the product complex of the gas-phase ligand exchange ScCp3 + Al(CH3)3 → Sc(CH3)Cp2 + Al(CH3)2Cp (calculated as a singlet) was studied in ωB97X-D3(BJ), where its Sc-H Mayer bond order (additional bond between the two reactants) equals 0.12 and its total Hirshfeld charge on the first reactant's atoms equals 0.04 e.
The (N_O–C_O) defect complex in alpha-Al2O3 (charge +2, spin 1/2, about C1 symmetry, nucleus: Al with 5 O at 1.86 to 2.00 Å and 1 N at 1.96 Å, 2.86 Å from the atom with the most spin) was studied in HSE06 (remark: the isotropic part lacks core polarization), where its isotropic ²⁷Al hyperfine coupling a equals 29.2 MHz and its axial ²⁷Al hyperfine coupling b (A∥ = a + 2b) equals 2.36 MHz.
Within HISS, low-density amorphous InGaZnO4 (mass density 5.53 g/cm³) containing an O_i defect (at a site where it rests at charge 0 as a peroxide ion, with O bonded to Ga at 1.91 Å, Zn at 2.02 Å, and O bonded to Zn at 1.90 Å, In at 2.20 Å, Fermi level at the conduction band minimum, against ½O2) (remark: a learned potential made the glass; not checked against measurements, and a related check on crystals missed; one site in one model) is found to have a formation energy (charge 0) of 1.03 eV and a formation energy (charge -2) of -1.98 eV.
Within HSE06-D3//r2SCAN+rVV10, adsorption system of ClF3 on hydroxylated HfO2(-111) (monoclinic phase), 2.3 terminal and 2.3 bridging OH nm^-2 (coverage 0.76 per nm², reacted: split into F2Cl (on Hf) and F (on Hf), 1 Cl-F bond opened) (remark: not checked against measurements; other products may be lower) is found to have a reactive adsorption energy from the gas (negative if exothermic) of -3.06 eV.
Within PBE0-D3(BJ)/SMD//B3LYP-D4 with 12 explicit outer waters, the aqueous equilibrium [Cu(CN)2(H2O)2]⁻ + CN⁻ ⇌ [Cu(CN)3]²⁻ + 2 H2O (ligand, in any protonation state: cyanide) (remark: the same calculation in ωB97M-V/SMD missed its lab check; the method's mean absolute error on like measurements is 2.2 log units) is found to have a log10 of the binding constant at 25 °C of 7.4.
Within r2SCAN + Landauer transport, the a fault with a vector of about [0.6 -0.7 0.5], which began as the Ir-rich antiphase boundary on (2 1 0) with displacement vector 1/2[1 -1 1] in CsCl-type IrAl (remark: this method missed its lab check on pure metals' clean boundaries; it slid to another displacement vector as it relaxed) is found to have a specific resistance of 5.17 fΩ m², a mean electron reflection probability of 61.8 % and a Landauer conductance per area of 0.1195 ×10¹⁵ S/m².
The reaction Ru(EtCp)2 → C14H17Ru* + H* (by C-H scission; Ru(EtCp)2 = bis(ethylcyclopentadienyl)ruthenium) at a full inhibitor layer of bis(dimethylamino)dimethylsilane (bound by SiMe2(NMe2)2 → SiC4H12N* + C2H6N*; 1.3 per nm²) on clean (110) facet of W (1.48 nm² supercell) was studied in rev-vdW-DF2//r2SCAN+rVV10 (remark: not checked against measurements; the inhibitors move aside, over an unknown barrier), where its reaction energy (from the separated reactants to the adsorbed products) equals -0.03 eV.
Mo(C6H6)2 adsorbed on a full inhibitor layer of aniline (bound by aniline → C6H6N* + ½ H2; 2.6 per nm²) on clean (110) facet of Mo (1.54 nm² supercell) was studied in rev-vdW-DF2//r2SCAN+rVV10 (remark: not checked against measurements; a structure isn't fully relaxed), where its molecular adsorption energy (negative if bound) equals -0.54 eV.
The reaction O-[C3H9Si]* + Ir(acac)3 → O-Ir(acac)2* + [C3H9Si]acac (Ir(acac)3 = tris(acetylacetonato)iridium) at a full inhibitor layer of (dimethylamino)trimethylsilane (bound by SiMe3(NMe2) + H* → SiC3H9* + C2H7N; 0.7 per nm²) on methylated a-SiO2 slab modeling SiOCH, bearing 2.8 Si-CH3 groups and 1.4 OH groups per nm² (1.45 nm² supercell) was studied in ωB97M-V//r2SCAN+rVV10 (remark: not checked against measurements; crowded by its periodic images; from a constrained structure, not a true saddle; one patch of a glass that a learned potential made; the slab may have a lower form), where its activation barrier (from the adsorbed state) equals 3.98 eV.
yttrium-doped wurtzite AlN (41.7% of cation sites) (fully relaxed, single Al28Y20N48 SQS) was studied in HSE06, where its static permittivity perpendicular to c (at fixed strain) equals 10.98 and its static permittivity along c (at fixed strain) equals 14.40.
Within TASK, the AsGaIn≡As• defect near the interface of Al2O3 on As-ended In0.5Ga0.5As(001) (1.3 Å deep in In0.5Ga0.5As, measured from interface 2, its As-terminated (001) bottom face adjoining Al2O3) (remark: one site in one model; one charge is only metastable; the defect moves or rebonds away from this site; the same calculation in HSE06 failed its lab check on Si and SiC) is found to have a transition level above valence band of In0.5Ga0.5As (+1/0) of -0.36 eV and a transition level above valence band of In0.5Ga0.5As (+1/-1) of -0.38 eV.
An In atom (bonded to 4 O; to 5 O without the defect; 2.64 Å from the defect) at an O vacancy (charge +2; the missing O was bonded to 2 In and 1 Zn; nearest metals In at 2.3 Å, In at 2.6 Å, Zn at 2.8 Å, Ga at 2.9 Å and Ga at 3.4 Å) in amorphous indium gallium zinc oxide with an atomic ratio of In:Ga:Zn = 3:2:1 was studied in LAK on r2SCAN geometries (remark: such values missed their lab check, which had only other elements; a learned potential made the glass), where its quadrupole coupling C_Q of ¹¹⁵In equals 198 MHz.